Computed values

When OsSi₄P₄ (#1) is calculated with r2SCAN, of the electrons alone, at long wavelengths, the refractive index is 3.630 and the birefringence δ is 0.105.
When NaBiO₂ (#15) is calculated with r2SCAN+rVV10, the mean refractive index change per unit pressure is 27.51 10⁻³ per GPa, the max. stress optical coefficient (SOC) is 29.89 per TPa, the highest AO figure of merit for longitudinal acoustic waves is 64.63 10⁻¹⁵ s³/kg and the maximum Brillouin figure of merit n⁷p²/(ρv) is 1513 10⁻⁹ m² s/kg.